Computed values

Within vdW-DF2, Al2ZnNiEu (space group No. 42) is found to have a volume per atom of 19.9 A^3/atom. BiLaBa2O6 (space group No. 225) was studied in WC, where its volume per atom equals 17.1 A^3/atom. PtScLaSi2 (space group No. 119) was studied in PET-MAD-S 1.6 (machine-learned potential), where its volume per atom equals 19.9 A^3/atom. Cs2GeCl2Br2 (space group No. 139) was studied in r²SCAN, where its volume per atom equals 36.2 A^3/atom.